Simulation summary

Calculations on LiBaScS3 [#63] with r2SCAN yield a formation energy per atom of -2.15 eV/atom. With HSE06+D3, we obtain for ZnAlAsS [#160] a formation energy per atom of -0.75 eV/atom.